Computed values

RPBE on r²SCAN+rVV10 geometries gives an orthorhombic (Pca2_1) Hf0.5Zr0.5O2(001) ferroelectric capacitor with Mo(110) electrodes at zero bias (8 cation planes thick, ordered alloy, bcc Mo strained to fit the film, abrupt single-domain model, polarization counted from cubic fluorite, with 1/2 O removed and 1/2 N added for each outermost cation at its top interface, polarized away from the top interface) (remark: not checked against measurements) a through-thickness electric field in the film (positive along P, negative against it) of -0.4 MV/cm.

ωB97M-V//ωB97X-D3(BJ) predicts that gaseous AsHMe⁺ (cation of: hydrido(methyl)arsenic) has a multiplicity of the most stable spin state of 1.

r²SCAN+rVV10 gives hexafluorobutadiene adsorbed on bare Ir(111) (coverage 0.98 per nm², intact) a slab deformation energy of 0.21 eV, an E_def(adsorbate) of 7.00 eV, an adsorbate-surface interaction energy E_int at the adsorbed geometry of -10.76 eV and a ΔE_c,nl on adsorption (nonlocal dispersion term) of -0.78 eV.

HSE06 hybrid DFT predicts that a Si antisite on the N site in beta-silicon nitride (charge 0, spin 1/2, on the N site with 3 Si at a mean 1.73 Å, about C3h symmetry, nucleus: N with 3 Si at 1.71 to 1.74 Å, 3.04 Å from the atom with the most spin, mean of 6 alike) (remark: this charge is never the stable one) has a ¹⁴N principal hyperfine coupling constant (smallest in magnitude) of 4.24 MHz, a ¹⁴N HFC principal value A_ii (second largest in magnitude) of 4.32 MHz, a ¹⁴N hyperfine A-tensor eigenvalue with the largest absolute value of 6.61 MHz and a part of the ¹⁴N hyperfine constant a_iso due to core-electron spin polarization of -0.53 MHz.

rev-vdW-DF2//r²SCAN+rVV10 gives the reaction [C4H7O2]* + Mo(CO)6 → [C4H7O2]Mo(CO)5* + CO at a full inhibitor layer of butanoic acid (bound by nPrCOOH + OH* → C4H7O2* + H2O; 3.4 per nm²) on amorphous SiO2 with 4.1 OH per nm² (1.45 nm² cell) (remark: not checked against measurements; one patch of a glass that a learned potential made; the slab has a lower form) a reaction energy from the separated reactants to the adsorbed products of 0.44 eV.

r2SCAN meta-GGA predicts that an O atom (bonded to 4 In; 3.33 Å from the defect) at an O vacancy (charge +2; the missing O was bonded to 3 In; nearest metals In at 2.1 Å, In at 2.3 Å, In at 2.5 Å, In at 2.9 Å and In at 3.4 Å) in amorphous In-Ga-Zn-O (In:Ga:Zn = 10:1:1) (remark: not checked against measurements; a learned potential made the glass; without the cell's charged background, about 0.2 eV higher per unit of positive charge; with the core hole its sign may differ) has a ΔE_B(O 1s, initial state) with respect to the pristine-film O average of 0.55 eV and an initial-state ΔBE(O 1s) vs. the same atom without the defect of 0.11 eV.

optB88-vdW//rev-vdW-DF2 gives the reaction Al(N(CH3)2)2Cl* → Al(N(CH3)2)Cl* + N(CH3)2* on Al-terminated θ-CuAl2(001) (remark: the same calculation in rev-vdW-DF2 missed its lab check) an E_a from the adsorbed reactant of 0.52 eV and a TS energy vs. gas-phase reactant of -2.38 eV.

PBE0-D3(BJ)//ωB97X-D3(BJ) predicts that gaseous Ni(PF3)4 (name: tetrakis(trifluorophosphine)nickel) (remark: not checked against measurements) has an adiabatic electron affinity of 0.71 eV and an anion vertical detachment energy of 3.40 eV.